Simulation summary

r²SCAN predicts that N occupying the oxygen site in a-InGaZnO4 cooled from the melt at 270 K/ps (O site originally coordinated by two Zn (2.00, 2.00 Å), one In (2.09 Å) and one Ga (2.26 Å)) (remark: a learned potential made the glass; not checked against measurements, and a related check on crystals missed; a single hole may be bound too weakly; one site in one model; includes a lasting rearrangement of the glass) has an effective correlation energy U of 0.20 eV.
TASK gives C_i near the SiO2/4H-SiC interface, polar (0001) and (000-1) faces (0.6 Å into the amorphous SiO2 from interface 2, the C face, (000-1), of 4H-SiC against SiO2, bonded to 1 C + 2 O at charge +2, bonded to 1 C + 1 H + 1 O + 1 Si at charge -2) (remark: one site in one model; includes a wider rearrangement of the stack; the same calculation in HSE06 missed its lab check) a Hubbard U of the defect level, U_eff, with q = +1 as the middle charge state of -0.24 eV and a Hubbard U of the defect level, U_eff, with q = 0 as the middle charge state of 3.52 eV.
HSE gives model 2 of the a-SiO2/a-InGaZnO4 interface with a nearby oxygen vacancy (distance to interface 1 = 4.2 Å, in a-InGaZnO4, Ga coordination number 3) (remark: one site in one model; includes a wider rearrangement of the stack; not converged with the cell's size; a lower structure may be missing; this method missed its lab check) a Hubbard U of the defect level, U_eff, with q = +1 as the middle charge state of -1.15 eV.
HSE06 (relaxed in HSE06) gives a-InGaZnO (In:Ga:Zn = 3:1:1) with one O atom replaced by N (original O-site coordination: 1 Ga + 3 In at 1.87, 2.18, 2.25 and 2.30 Å, respectively) (remark: a learned potential made the glass; not checked against measurements, and a related check on crystals missed; one site in one model) an effective correlation energy U of -0.14 eV.
TASK predicts that a Si dangling bond (backed by two O and one Si) near the interface of SiO2 on Si0.75Ge0.25(110) strained to Si (1.4 Å into the amorphous SiO2 from interface 1) (remark: one site in one model; the same calculation in HSE06 missed its lab check) has a Hubbard U of the defect level, U_eff, with q = 0 as the middle charge state of 1.16 eV.
HSE gives a-InGaZnO (In:Ga:Zn = 1:3:2) with one O atom replaced by N (original O-site coordination: 1 Ga + 2 In at 1.85, 2.09 and 2.09 Å, respectively) (remark: a learned potential made the glass; not checked against measurements, and a related check on crystals missed; a single hole may be bound too weakly; one site in one model) an effective correlation energy U of -0.19 eV.
r²SCAN predicts that a Si vacancy near the interface of HfO2/SiO2 on Si0.75Ge0.25(001) strained to Si (7.3 Å into the Si0.75Ge0.25 from interface 1, the upper (001) face of Si0.75Ge0.25 against SiO2, at a site bonded to 2 Ge + 2 Si) (remark: one site in one model; a nearby site is lower; a lower state of another sort isn't counted; not converged with the cell's size; the same calculation in HSE06 missed its lab check) has a Hubbard U of the defect level, U_eff, with q = +1 as the middle charge state of 0.31 eV and a Hubbard U of the defect level, U_eff, with q = 0 as the middle charge state of 0.35 eV.
r²SCAN gives an O vacancy near the interface of SiO2 on Si(111) (3.8 Å into the amorphous SiO2 from interface 2, at a site bonded to 2 Si) (remark: one site in one model; the same calculation in HSE06 missed its lab check) a Hubbard U of the defect level, U_eff, with q = +1 as the middle charge state of -1.76 eV.